Simulation summary

| crystal | system | theory | remark | result |
|---|---|---|---|---|
| a-InGaO (In:Ga = 3:1) | In atom (with a share of the trapped electrons; neighbours O at 2.18, 2.22, 2.24 and 2.26 Å; nearest metal In at 2.94 Å; 1.61 Å from the defect) at an O vacancy (charge 0; the missing O was bonded to 3 In; nearest metals In at 1.6 Å, In at 1.8 Å, In at 2.3 Å, Ga at 3.6 Å and In at 3.8 Å) | HSE06 on r²SCAN geometries | such values missed their lab check, which had only other elements; a learned potential made the glass; the sign means little, as η is near 1 | indium-115 quadrupolar coupling C_Q -172 MHz; quadrupolar asymmetry parameter ηQ 0.89 |
| amorphous In-Ga-Zn oxide (In:Ga:Zn = 10:1:1) | In atom (bonded to 5 O at 2.05 to 2.23 Å), defect-free, quenched sample 6 | DFT (r2SCAN) | such values missed their lab check, which had only other elements; a learned potential made the glass | indium-115 quadrupolar coupling C_Q 330 MHz; quadrupolar asymmetry parameter ηQ 0.65 |
| InGaZnO4 in a low-density amorphous state at 4.75 g/cm³ | In atom (with a share of the trapped electrons; neighbours O at 2.11, 2.13 and 2.13 Å; nearest metal Ga at 2.63 Å; 1.46 Å from the defect) at an O vacancy (charge 0; the missing O was bonded to 2 In and 1 Ga; nearest metals In at 1.5 Å, Ga at 1.7 Å, Zn at 2.5 Å, In at 2.7 Å and Ga at 3.0 Å) | LAK on r²SCAN geometries | such values missed their lab check, which had only other elements; a learned potential made the glass; includes a lasting rearrangement of the glass | indium-115 quadrupolar coupling C_Q -271 MHz; quadrupolar asymmetry parameter ηQ 0.74 |
| amorphous InGaZnO_x (In/Ga/Zn molar ratio 2/3/1) | In atom (bonded to 5 O; 3.21 Å from the defect) at an O vacancy holding two H (charge 0; as two H on metals; the missing O was bonded to 1 In and 2 Ga; nearest metals Ga at 2.0 Å, In at 2.1 Å, Ga at 2.5 Å, In at 3.0 Å and Ga at 3.4 Å) | HSE06 on r²SCAN geometries | such values missed their lab check, which had only other elements; a learned potential made the glass | indium-115 quadrupolar coupling C_Q 151 MHz |
| amorphous In-Ga oxide (In:Ga = 1:1) | In atom (bonded to 6 O; 3.73 Å from the defect) at an O vacancy holding one H (charge -1; as H on metal; the missing O was bonded to 3 In and 1 Ga; nearest metals Ga at 1.9 Å, In at 2.4 Å, In at 2.6 Å, In at 2.7 Å and In at 3.1 Å) | LAK on r²SCAN geometries | such values missed their lab check, which had only other elements; a learned potential made the glass; it may ionize in a larger cell; metals trap two of the electrons, and in HSE06 such forms are almost never as stable as charge +1; includes a lasting rearrangement of the glass | indium-115 quadrupolar coupling C_Q 233 MHz |
| a-InZnO (In:Zn = 2:1) | In atom (bonded to 6 O; 2.78 Å from the defect) at an O vacancy (charge +2; the missing O was bonded to 4 In; nearest metals In at 2.3 Å, In at 2.4 Å, In at 2.5 Å, In at 2.8 Å and Zn at 3.4 Å) | HSE06 on r²SCAN geometries | such values missed their lab check, which had only other elements; a learned potential made the glass | indium-115 quadrupolar coupling C_Q -193 MHz |
| amorphous InGaZnO_x (In/Ga/Zn molar ratio 3/1/1) | In atom (bonded to 5 O; 3.74 Å from the defect) at interstitial H (charge -1; as a hydroxyl; nearest metals Zn at 2.6 Å, In at 2.9 Å, In at 2.9 Å, Ga at 3.0 Å and In at 3.1 Å) | DFT (r2SCAN) | such values missed their lab check, which had only other elements; a learned potential made the glass; it may ionize in a larger cell; metals trap two of the electrons, and in HSE06 such forms are almost never as stable as charge +1; the sign means little, as η is near 1 | indium-115 quadrupolar coupling C_Q -218 MHz; quadrupolar asymmetry parameter ηQ 0.99 |
| a-InZnO (In:Zn = 5:1) | In atom (bonded to 6 O; to 7 O without the defect; 3.50 Å from the defect) at an O vacancy with one H 2.1 Å away (charge -1; as H on metal; the missing O was bonded to 3 In; the metals nearest to the vacant site are In at 1.7 Å, In at 1.8 Å, In at 2.2 Å, In at 3.6 Å and In at 3.9 Å) | LAK on r²SCAN geometries | such values missed their lab check, which had only other elements; a learned potential made the glass; the structure isn't a minimum in HSE06; metals trap two of the electrons, and in HSE06 such forms are almost never as stable as charge +1 | indium-115 quadrupolar coupling C_Q 181 MHz |
| a-InGaO (In:Ga = 2:1) | In atom (bonded to 6 O; 2.82 Å from the defect) at interstitial H (charge -1; as a hydroxyl; nearest metals In at 2.8 Å, In at 2.8 Å, In at 3.0 Å, In at 3.0 Å and In at 3.2 Å) | DFT (r2SCAN) | such values missed their lab check, which had only other elements; a learned potential made the glass; metals trap two of the electrons, and in HSE06 such forms are almost never as stable as charge +1; includes a lasting rearrangement of the glass | indium-115 quadrupolar coupling C_Q 167 MHz; quadrupolar asymmetry parameter ηQ 0.13 |
| a-In2O3 | In atom (bonded to 6 O; 3.50 Å from the defect) at interstitial H (charge +1; as a hydroxyl; nearest metals In at 2.4 Å, In at 2.4 Å, In at 2.5 Å, In at 2.7 Å and In at 3.5 Å) | LAK on r²SCAN geometries | such values missed their lab check, which had only other elements; a learned potential made the glass; the structure isn't a minimum in HSE06 | indium-115 quadrupolar coupling C_Q -103 MHz |
| a-InZnO (In:Zn = 1:1) | In atom (bonded to 6 O; 3.89 Å from the defect) at interstitial H (charge +1; as a hydroxyl; nearest metals Zn at 2.5 Å, Zn at 2.5 Å, Zn at 2.5 Å, In at 2.7 Å and In at 2.8 Å) | HSE06 on r²SCAN geometries | such values missed their lab check, which had only other elements; a learned potential made the glass; includes a lasting rearrangement of the glass | indium-115 quadrupolar coupling C_Q -83 MHz |
| amorphous InGaZnO_x (In/Ga/Zn molar ratio 5/1/3) | In atom (bonded to 5 O at 2.05 to 2.38 Å), melt-quench model no. 5, without defects | HSE06 on r²SCAN geometries | such values missed their lab check, which had only other elements; a learned potential made the glass; the sign means little, as η is near 1 | indium-115 quadrupolar coupling C_Q -263 MHz |